DFT results

CuMg₂InSe₄ [#8] by Boltzmann equation in r²SCAN+rVV10 -> share of the lattice thermal conductivity that is tunnelling between modes at 300 K by the Boltzmann equation in r2SCAN 2.35 %, ratio of the best direction's lattice thermal conductivity to the worst's at 300 K by the Boltzmann equation in r2SCAN 1.31, lattice thermal conductivity in its worst direction at 300 K by the Boltzmann equation in r2SCAN 3.51 W/(m K), mean width of the phonons, as a share of their frequency, in r2SCAN with dispersion forces at 300 K 2.3 %, mean lattice thermal conductivity at 300 K by the Boltzmann equation in r2SCAN 4.06 W/(m K)
chalcopyrite CuAlTe₂ by r²SCAN+rVV10 -> volume 27.0 Å³/atom